Calculated properties

Within DFT (PBE), Co2ZrSi2 (I4/mmm) is found to have a resistivity times mean free path, ρλ (along c) of 8.476 10⁻¹⁶ Ω m².